scalar-relativistic MP2 predicts that an isolated system of one neutral calcium atom and one neutral rubidium atom (lowest state found, referenced to the free atoms) (remark: not checked against measurements) has a pair potential V(r) at r = 2.6 Å of 2.158 eV, a pair potential V(r) at r = 2.8 Å of 1.505 eV, a pair potential V(r) at r = 3 Å of 1.012 eV, a pair potential V(r) at r = 3.25 Å of 0.574 eV, a pair potential V(r) at r = 3.5 Å of 0.299 eV and a pair potential V(r) at r = 3.75 Å of 0.142 eV. scalar-relativistic MP2 predicts that an isolated system of one neutral cobalt atom and one neutral cesium atom (lowest state found, referenced to the free atoms) (remark: not checked against measurements; less sure, as one determinant describes the pair poorly; far from CCSD(T), as second order isn't enough) has a pair potential V(r) at r = 1.8 Å of 2.294 eV and a pair potential V(r) at r = 2 Å of -0.176 eV. scalar-relativistic ωB97M-V predicts that an isolated system of one neutral iron atom and one neutral krypton atom (lowest state found, referenced to the free atoms) (remark: not checked against measurements) has a pair potential V(r) at r = 1.2 Å of 47.98 eV, a pair potential V(r) at r = 1.3 Å of 31.76 eV, a pair potential V(r) at r = 1.4 Å of 21.24 eV, a pair potential V(r) at r = 1.5 Å of 14.33 eV, a pair potential V(r) at r = 1.6 Å of 9.808 eV and a pair potential V(r) at r = 1.8 Å of 4.760 eV. scalar-relativistic r2SCAN gives an isolated system of one neutral argon atom and one neutral cobalt atom (lowest state found, referenced to the free atoms) (remark: not checked against measurements; r2SCAN's free Co atom has a configuration that isn't the lowest in CCSD(T)) a pair potential V(r) at r = 2.4 Å of 0.126 eV, a pair potential V(r) at r = 2.6 Å of 0.046 eV and a pair potential V(r) at r = 2.8 Å of 0.012 eV. scalar-relativistic MP2 gives an isolated system of one neutral argon atom and one neutral vanadium atom (lowest state found, referenced to the free atoms) (remark: not checked against measurements) a pair potential V(r) at r = 1.1 Å of 53.10 eV, a pair potential V(r) at r = 1.2 Å of 36.18 eV, a pair potential V(r) at r = 1.3 Å of 24.74 eV, a pair potential V(r) at r = 1.4 Å of 17.06 eV, a pair potential V(r) at r = 1.5 Å of 11.71 eV and a pair potential V(r) at r = 1.6 Å of 7.994 eV. scalar-relativistic ωB97M-V predicts that an isolated system of one neutral chlorine atom and one neutral chromium atom (lowest state found, referenced to the free atoms) (remark: not checked against measurements) has a pair potential V(r) at r = 0.5 Å of 842.4 eV, a pair potential V(r) at r = 0.6 Å of 496.3 eV, a pair potential V(r) at r = 0.7 Å of 298.9 eV, a pair potential V(r) at r = 0.8 Å of 176.4 eV, a pair potential V(r) at r = 0.9 Å of 106.6 eV and a pair potential V(r) at r = 1 Å of 68.06 eV. scalar-relativistic MP2 gives an isolated pair of neutral Ag and I atoms (lowest electronic state found, relative to the separate atoms) (remark: not checked against measurements; less sure, as one determinant describes the pair poorly) a pair potential V(r) at r = 0.9 Å of 447.2 eV. scalar-relativistic ωB97M-V predicts that an isolated pair of neutral Mn and In atoms (lowest electronic state found, relative to the separate atoms) (remark: not checked against measurements) has a pair potential V(r) at r = 2.2 Å of 1.016 eV, a pair potential V(r) at r = 2.4 Å of 0.157 eV and a pair potential V(r) at r = 2.6 Å of -0.213 eV. scalar-relativistic ωB97M-V gives an isolated system of one neutral barium atom and one neutral lead atom (lowest state found, referenced to the free atoms) (remark: not checked against measurements; lacks spin-orbit coupling, which matters here) a pair potential V(r) at r = 1.2 Å of 170.5 eV, a pair potential V(r) at r = 1.3 Å of 116.4 eV, a pair potential V(r) at r = 1.4 Å of 80.70 eV, a pair potential V(r) at r = 1.5 Å of 56.43 eV, a pair potential V(r) at r = 1.6 Å of 39.55 eV and a pair potential V(r) at r = 1.8 Å of 19.24 eV. scalar-relativistic MP2 predicts that an isolated system of one neutral lithium atom and one neutral scandium atom (lowest state found, referenced to the free atoms) (remark: not checked against measurements) has a pair potential V(r) at r = 0.07 Å of 8112.3 eV, a pair potential V(r) at r = 0.1 Å of 4819.1 eV, a pair potential V(r) at r = 0.125 Å of 3404.8 eV, a pair potential V(r) at r = 0.15 Å of 2535.0 eV, a pair potential V(r) at r = 0.2 Å of 1548.1 eV and a pair potential V(r) at r = 0.25 Å of 1010.6 eV. scalar-relativistic r2SCAN gives a free pair of neutral tin atoms (lowest state found, referenced to the free atoms) (remark: not checked against measurements) a pair potential V(r) at r = 0.35 Å of 9284.5 eV, a pair potential V(r) at r = 0.4 Å of 6461.6 eV, a pair potential V(r) at r = 0.45 Å of 4698.7 eV, a pair potential V(r) at r = 0.5 Å of 3497.0 eV, a pair potential V(r) at r = 0.6 Å of 1988.2 eV and a pair potential V(r) at r = 0.7 Å of 1153.8 eV. scalar-relativistic PBE0 predicts that an isolated system of one neutral beryllium atom and one neutral osmium atom (lowest state found, referenced to the free atoms) (remark: not checked against measurements) has a pair potential V(r) at r = 0.15 Å of 8884.4 eV, a pair potential V(r) at r = 0.2 Å of 4893.4 eV, a pair potential V(r) at r = 0.25 Å of 2979.5 eV, a pair potential V(r) at r = 0.3 Å of 1949.1 eV, a pair potential V(r) at r = 0.35 Å of 1328.4 eV and a pair potential V(r) at r = 0.4 Å of 927.6 eV. scalar-relativistic Hartree-Fock predicts that an isolated system of one neutral potassium atom and one neutral tungsten atom (lowest state found, referenced to the free atoms) (remark: not checked against measurements) has a pair potential V(r) at r = 0.3 Å of 8087.4 eV, a pair potential V(r) at r = 0.35 Å of 5404.1 eV, a pair potential V(r) at r = 0.4 Å of 3722.4 eV, a pair potential V(r) at r = 0.45 Å of 2610.3 eV, a pair potential V(r) at r = 0.5 Å of 1873.0 eV and a pair potential V(r) at r = 0.6 Å of 1037.4 eV. scalar-relativistic CCSD(T) gives a free pair of neutral titanium atoms (lowest state found, referenced to the free atoms) (remark: not checked against measurements; less sure, as one determinant describes the pair poorly) a pair potential V(r) at r = 1.5 Å of 3.308 eV. scalar-relativistic CCSD(T) predicts that an isolated system of one neutral potassium atom and one neutral scandium atom (lowest state found, referenced to the free atoms) (remark: not checked against measurements) has a pair potential V(r) at r = 1.2 Å of 44.88 eV, a pair potential V(r) at r = 1.3 Å of 31.91 eV, a pair potential V(r) at r = 1.4 Å of 22.79 eV, a pair potential V(r) at r = 1.5 Å of 16.30 eV, a pair potential V(r) at r = 1.6 Å of 11.71 eV and a pair potential V(r) at r = 1.8 Å of 6.120 eV. scalar-relativistic LDA gives an isolated system of one neutral molybdenum atom and one neutral xenon atom (lowest state found, referenced to the free atoms) (remark: not checked against measurements) a pair potential V(r) at r = 1.4 Å of 56.88 eV, a pair potential V(r) at r = 1.5 Å of 38.29 eV, a pair potential V(r) at r = 1.6 Å of 25.67 eV, a pair potential V(r) at r = 1.8 Å of 11.42 eV, a pair potential V(r) at r = 2 Å of 4.985 eV and a pair potential V(r) at r = 2.2 Å of 2.223 eV. scalar-relativistic r2SCAN gives an isolated system of one neutral manganese atom and one neutral iridium atom (lowest state found, referenced to the free atoms) (remark: not checked against measurements; lacks spin-orbit coupling, which matters here) a pair potential V(r) at r = 1 Å of 136.5 eV, a pair potential V(r) at r = 1.1 Å of 81.01 eV, a pair potential V(r) at r = 1.2 Å of 47.26 eV, a pair potential V(r) at r = 1.3 Å of 26.91 eV, a pair potential V(r) at r = 1.4 Å of 14.82 eV and a pair potential V(r) at r = 1.5 Å of 7.734 eV. scalar-relativistic Hartree-Fock gives an isolated pair of neutral Mg and Br atoms (lowest electronic state found, relative to the separate atoms) (remark: not checked against measurements; the basis may hold a barely bound electron too tightly) a pair potential V(r) at r = 0.6 Å of 511.5 eV. scalar-relativistic LDA predicts that an isolated pair of neutral Li and Zr atoms (lowest electronic state found, relative to the separate atoms) (remark: not checked against measurements) has a pair potential V(r) at r = 0.35 Å of 764.0 eV, a pair potential V(r) at r = 0.4 Å of 550.9 eV, a pair potential V(r) at r = 0.45 Å of 402.2 eV, a pair potential V(r) at r = 0.5 Å of 298.4 eV, a pair potential V(r) at r = 0.6 Å of 173.0 eV and a pair potential V(r) at r = 0.7 Å of 106.8 eV. scalar-relativistic PBE0 gives an isolated system of one neutral molybdenum atom and one neutral cadmium atom (lowest state found, referenced to the free atoms) (remark: not checked against measurements) a pair potential V(r) at r = 0.8 Å of 574.8 eV, a pair potential V(r) at r = 0.9 Å of 347.0 eV, a pair potential V(r) at r = 1 Å of 217.8 eV, a pair potential V(r) at r = 1.1 Å of 141.3 eV, a pair potential V(r) at r = 1.2 Å of 94.05 eV and a pair potential V(r) at r = 1.3 Å of 63.86 eV. scalar-relativistic PBE0 predicts that an isolated system of one neutral rubidium atom and one neutral bismuth atom (lowest state found, referenced to the free atoms) (remark: not checked against measurements; lacks spin-orbit coupling, which matters here) has a pair potential V(r) at r = 1.1 Å of 191.2 eV, a pair potential V(r) at r = 1.2 Å of 129.8 eV, a pair potential V(r) at r = 1.3 Å of 89.54 eV, a pair potential V(r) at r = 1.4 Å of 62.33 eV, a pair potential V(r) at r = 1.5 Å of 43.59 eV and a pair potential V(r) at r = 1.6 Å of 30.56 eV. scalar-relativistic MP2 gives an isolated system of one neutral xenon atom and one neutral lead atom (lowest state found, referenced to the free atoms) (remark: not checked against measurements; lacks spin-orbit coupling, which matters here) a pair potential V(r) at r = 3.25 Å of -0.098 eV. scalar-relativistic PBE0 gives an isolated system of one neutral cobalt atom and one neutral tantalum atom (lowest state found, referenced to the free atoms) (remark: not checked against measurements) a pair potential V(r) at r = 0.3 Å of 10736.8 eV, a pair potential V(r) at r = 0.35 Å of 7096.0 eV, a pair potential V(r) at r = 0.4 Å of 4780.7 eV, a pair potential V(r) at r = 0.45 Å of 3318.9 eV, a pair potential V(r) at r = 0.5 Å of 2369.7 eV and a pair potential V(r) at r = 0.6 Å of 1269.4 eV. scalar-relativistic Hartree-Fock gives an isolated system of one neutral technetium atom and one neutral tin atom (lowest state found, referenced to the free atoms) (remark: not checked against measurements) a pair potential V(r) at r = 2.4 Å of -0.293 eV. scalar-relativistic ωB97M-V gives an isolated system of one neutral helium atom and one neutral nitrogen atom (lowest state found, referenced to the free atoms) (remark: not checked against measurements) a pair potential V(r) at r = 0.6 Å of 21.51 eV, a pair potential V(r) at r = 0.7 Å of 12.12 eV, a pair potential V(r) at r = 0.8 Å of 7.606 eV, a pair potential V(r) at r = 0.9 Å of 5.420 eV, a pair potential V(r) at r = 1 Å of 4.316 eV and a pair potential V(r) at r = 1.1 Å of 3.715 eV. scalar-relativistic PBE0 gives an isolated system of one neutral chlorine atom and one neutral cobalt atom (lowest state found, referenced to the free atoms) (remark: not checked against measurements) a pair potential V(r) at r = 1.1 Å of 36.07 eV, a pair potential V(r) at r = 1.2 Å of 22.10 eV, a pair potential V(r) at r = 1.3 Å of 12.91 eV, a pair potential V(r) at r = 1.4 Å of 6.791 eV, a pair potential V(r) at r = 1.5 Å of 2.732 eV and a pair potential V(r) at r = 1.6 Å of -0.001 eV. scalar-relativistic PBE0 gives an isolated system of one neutral boron atom and one neutral neon atom (lowest state found, referenced to the free atoms) (remark: not checked against measurements) a pair potential V(r) at r = 1.2 Å of 4.532 eV, a pair potential V(r) at r = 1.3 Å of 3.268 eV, a pair potential V(r) at r = 1.4 Å of 2.433 eV, a pair potential V(r) at r = 1.5 Å of 1.838 eV, a pair potential V(r) at r = 1.6 Å of 1.391 eV and a pair potential V(r) at r = 1.8 Å of 0.778 eV. scalar-relativistic LDA gives an isolated system of one neutral titanium atom and one neutral vanadium atom (lowest state found, referenced to the free atoms) (remark: not checked against measurements) a pair potential V(r) at r = 1.1 Å of 29.26 eV, a pair potential V(r) at r = 1.2 Å of 14.48 eV, a pair potential V(r) at r = 1.3 Å of 5.465 eV, a pair potential V(r) at r = 1.4 Å of 0.153 eV, a pair potential V(r) at r = 1.5 Å of -2.896 eV and a pair potential V(r) at r = 1.6 Å of -4.321 eV. scalar-relativistic r2SCAN predicts that an isolated system of one neutral selenium atom and one neutral platinum atom (lowest state found, referenced to the free atoms) (remark: not checked against measurements; lacks spin-orbit coupling, which matters here) has a pair potential V(r) at r = 1.8 Å of -1.119 eV and a pair potential V(r) at r = 2 Å of -3.837 eV. scalar-relativistic CCSD(T) predicts that an isolated system of one neutral hydrogen atom and one neutral manganese atom (lowest state found, referenced to the free atoms) (remark: not checked against measurements) has a pair potential V(r) at r = 0.25 Å of 393.0 eV, a pair potential V(r) at r = 0.3 Å of 261.7 eV, a pair potential V(r) at r = 0.35 Å of 178.5 eV, a pair potential V(r) at r = 0.4 Å of 124.5 eV, a pair potential V(r) at r = 0.45 Å of 88.70 eV and a pair potential V(r) at r = 0.5 Å of 64.48 eV. scalar-relativistic LDA gives an isolated system of one neutral silicon atom and one neutral manganese atom (lowest state found, referenced to the free atoms) (remark: not checked against measurements) a pair potential V(r) at r = 0.45 Å of 969.4 eV, a pair potential V(r) at r = 0.5 Å of 716.4 eV, a pair potential V(r) at r = 0.6 Å of 418.5 eV, a pair potential V(r) at r = 0.7 Å of 259.7 eV, a pair potential V(r) at r = 0.8 Å of 158.9 eV and a pair potential V(r) at r = 0.9 Å of 94.34 eV. scalar-relativistic MP2 predicts that an isolated system of one neutral ruthenium atom and one neutral platinum atom (lowest state found, referenced to the free atoms) (remark: not checked against measurements; lacks spin-orbit coupling, which matters here; less sure, as one determinant describes the pair poorly) has a pair potential V(r) at r = 2.2 Å of -2.910 eV.